First-principles data

We ran PET-OMat-S (machine-learned potential) on the tetragonal CuZrGe (001) surface (space group P4/nmm) (thickness t = 6.7 Å) and found that its E_surf is 1.49 J m-2.

When neutral iron on the cobalt site (FeCo) (14-fold site) in hexagonal Co5FeGe3 (space group P63/mcm) (36-site supercell) is calculated with DFT (r2SCAN), the average displacement of first-nearest-neighbor atoms away from the defect site is -0.017 Å and the max. displacement of host atoms is 0.358 Å.

When CuAl2-type CuIn2 (space group I4/mcm) is calculated with DFT (r2SCAN), the mean density of states in a window of roughly ±0.4 eV centred on EF is 0.326 states/eV per atom.

We ran DFT-PBEsol on a neutral yttrium vacancy defect (VY) in trigonal CuPt2Y3Mg3 (space group P31m) (27-site supercell, all Δμ = 0 relative to the elemental phases) and found that its energy of formation is 2.84 eV.

When iridium on the platinum site (IrPt) (next to 12 Pt) in cubic CuPt7 (space group Fm-3m) (1 out of 28) is calculated with DFT-PBEsol, the mean density of states in a window of roughly ±0.4 eV centred on EF is 1.144 states/eV per atom.

We ran DFT (r2SCAN) on a neutral oxygen vacancy defect (VO) (site 3 of 4) in willemite-type zinc germanate (42-site supercell) and found that its average displacement of first-nearest-neighbor atoms away from the defect site is 0.073 Å and its max. displacement of host atoms is 0.689 Å.

When the tetragonal Al3ZnCo2 (110) surface (space group P4/mmm) (thickness t = 6.1 Å) is calculated with DFT (r2SCAN), the E_surf is 1.60 J m-2.

When the (001) surface of MnCoGe (space group Pnma) (7.0 Å film) is calculated with DFT-PBEsol, the mean nearest-neighbour (NN) spacing is 2.384 Å, the film thickness t from the outermost nuclear positions is 5.773 Å and the shortest interatomic distance d_min is 2.280 Å.